Calculated properties

With r2SCAN, we obtain for half-Heusler YPdSb a theoretical minimum direct band gap of 1.162 eV.
With PBE, we obtain for monoclinic In4AlGa3N7P in Pm, No. 6 (biaxial ε_∥ = +4.5%, (001) plane) an E(ε) − E(0) of 37.77 meV/atom and an average in-plane stress (tensile positive) of 8.883 GPa.